Computed values

| formula | symmetry | functional | remark | energy of mixing from Ca3Ag2Zn and Sr3Ag2Zn in the Cmmm structure [meV/atom] |
|---|---|---|---|---|
| Zn2Ag4CaSr5 | C2/m, no. 12 | BEEF-vdW | doubtful: it includes the strain energy of another functional's geometry | 7.327 |